Compound  System  Theory  Remark  Result
fluorine-terminated rutile GeO$_2$(110), terminal F 5.6 nm⁻², bridging F 5.6 nm⁻²  etch step *GeF + *O + HF(g) + HF(g) → *GeF-F + *O-H + HF(g) (HF splitting its H-F bond over GeF and O, with a second HF as the proton's relay), simulation cell of 1.07 nm²  HSE06-D3(BJ)//r2SCAN+rVV10  not checked against measurements; other bonds change too; sensitive to the slab's thickness  net energy change from isolated reactants to isolated products 1.26 eV; E(adsorbed products) − E(separated reactants) 1.07 eV; desorption energy of the gas-phase product 0.20 eV
SiHN(CH$_3$)$_2$(a) → N(CH$_3$)$_2$(a) + SiH(a), CoSi$_2$(110), Co/Si termination  -  optB88-vdW//rev-vdW-DF2  not checked against measurements  energy change of the surface reaction, each species adsorbed on its own -0.49 eV
β-Si$_3$N$_4$(0001) with 6.0 × 10¹⁴ NH$_2$/cm² and 6.0 × 10¹⁴ NH/cm²  etch step (*N)TiF3 + HCl(g) → *NH + TiClF3(g) (HCl breaking the last Ti-N back bond; once the site has reacted with 2 HF; Ti in place of the reacting Si atom; the site also has a dative bond to *NH; the site also has a dative bond to *NH2), simulation cell of 1.50 nm²  rev-vdW-DF2//r2SCAN+rVV10  not checked against measurements; the reference surface relaxed to a lower form  net energy change from isolated reactants to isolated products -0.45 eV; E(adsorbed products) − E(separated reactants) -0.17 eV; desorption energy of the gas-phase product -0.27 eV
reaction Al(EtCp)Cl* → AlCl* + (EtCp)* on Al/Ru-terminated RuAl(110)  -  rev-vdW-DF2  this method puts whole depositions too far uphill; an adsorbate's ring lies on the surface, and has nearly left its metal  energy change of the surface reaction, each species adsorbed on its own -0.29 eV
otherwise H-covered Si(001)-2×1  reaction SnH2* → Sn* + H2(g) (elimination from an adsorbed fragment; the group's H leaves with one of its own H atoms) bridging the two atoms of one dimer (Si and Si), 2.36 nm² cell  HSE06-D3(BJ)//r2SCAN+rVV10  not checked against measurements  energy change of reaction, final state = separated products 0.34 eV
CH$_3$OH* → CH$_3$O* + H* on Rh(211) precovered with 9.4 CO/nm²  in-plane cell area 1.07 nm²  optB88-vdW//rev-vdW-DF2  not checked against measurements  energy change of the surface reaction, each species adsorbed on its own 0.37 eV
regular-density glassy SiO$_2$ (structure created by bond switching)  reaction Si-O + HBr → Si-Br + H-O of one molecule with one Si-O bond, at one Si–O–Si linkage of 133°, 1.63 Å breaking bond selected for a low-energy final state, target Si bonded to 4 O, leaving O to 2 Si  r2SCAN on r2SCAN+rVV10 geometries  the same calculation in r2SCAN+rVV10 missed its lab check on reaction energies; the glass is a bond-switching model  net reaction energy E$_{rxn}$ (reference: molecule in vacuum and empty glass matrix, negative values favorable) 0.17 eV
amorphous Al2SiO5  reaction Al-O + NH3 → Al-NH2 + H-O of one molecule with one Al-O bond, at one 1.8 Å bond picked as typical, with the attacked Al bonded to 4 O, and the leaving O to 3 Al at angles of 123° and 127° to the bond  r2SCAN+rVV10  this method missed its lab check on reaction energies; a learned potential made the glass; other bonds change too; the search is unsure in glasses with a metal; the attacked bond doesn't fully break  net reaction energy E$_{rxn}$ (reference: molecule in vacuum and empty glass matrix, negative values favorable) 2.30 eV
bromine-passivated Ge(100)-2×1 surface with one bromine atom on each dimer atom  etch step (*Ge)GeBr3 + HCl(g) → *GeH + GeBr3Cl(g) (HCl breaking the last Ge-Ge back bond; once the site has reacted with 2 Br2), simulation cell of 1.28 nm²  r2SCAN+rVV10  not checked against measurements; includes the strain of a crowded layer; may include the relief of strain in an etched pit; other bonds change too  net energy change from isolated reactants to isolated products -2.17 eV; E(adsorbed products) − E(separated reactants) -2.46 eV; desorption energy of the gas-phase product 0.30 eV
bare In0.5Ga0.5As(110)  etch step *Ga + *AsH2 + HBr(g) → *Ga-Br + AsH3(g) (HBr turning AsH2 into AsH3, with its Br going to Ga; once the site has reacted with 2 HBr), 1.46 nm² cell  HSE06-D3(BJ)//r2SCAN+rVV10  not checked against measurements; the alloy is an ordered stand-in  net energy change from isolated reactants to isolated products 0.19 eV; E(adsorbed products) − E(separated reactants) -0.04 eV
surface step Al(CH$_3$)$_2$* + ZrF$_4$* → Al(CH$_3$)$_2$F* + ZrF$_3$* at the Al-terminated (110) facet of D0_23-type ZrAl$_3$  -  r2SCAN+rVV10//rev-vdW-DF2  this method puts whole depositions too far uphill  energy change of the surface reaction, each species adsorbed on its own 0.43 eV
clean (100) surface of NiO  etch step COF2(g) → COF (on 1 Ni and 1 O) + F (on 2 Ni), with the surface's Ni-O parted (COF2 breaking its C-F bond), surface area of 1.38 nm² per cell  rev-vdW-DF2//r2SCAN+rVV10  not checked against measurements; no Hubbard U  ΔE$_{rxn}$ (separated reactants → product) -0.68 eV
H transfer from adsorbed CH$_3$CHCHC to the Si/Ti-terminated C54-TiSi$_2$(131) surface (unit cell with a < b < c) to give CH$_2$CHCHC* and H*  -  r2SCAN+rVV10//rev-vdW-DF2  not checked against measurements  energy change of the surface reaction, each species adsorbed on its own 0.20 eV
CCO* → C2* + O* on Mo(321) precovered with 18.9 O/nm²  in-plane cell area 1.11 nm²  RPBE//rev-vdW-DF2  not checked against measurements; the surface itself rearranges; the layer rearranges into a lower form than its reference; an adsorbed state may be short-lived; the layer rearranges into a higher form than its reference, and a lower one may exist; the layer has a lower arrangement that the search missed; may include a further rebuilding of the surface  energy change of the surface reaction, each species adsorbed on its own 1.27 eV
Si0.5Ge0.5(100)-(2×1), with one Cl on each dimer atom  etch step (*Si)SiCl3 + *Ge-Cl → *Si-*Ge + SiCl4(g), where the two that stay were already bonded before the step (SiCl4 leaving, with a neighbour's Cl; once the site has reacted with 2 HCl), at the Si that starts bonded to Cl at 2.04, Cl at 2.04, Cl at 2.04 and Si at 2.38 Å, whose 2.38 Å bond breaks, 1.22 nm² cell  rev-vdW-DF2//r2SCAN+rVV10  r2SCAN+rVV10 missed its lab check on desorption; includes the strain of a crowded layer; may include the relief of strain in an etched pit; one random arrangement of the alloy  reaction energy E$_{rxn}$ with the separated products as the final state 0.56 eV; desorption energy of the gas-phase product 0.07 eV
the reaction CH3CH2OH* → CH2CH2OH* + H* on Ir(111) precovered with 1.9 (MeCp) per nm²  1.61 nm² cell  optB88-vdW//rev-vdW-DF2  not checked against measurements  energy change of the surface reaction, each species adsorbed on its own -0.05 eV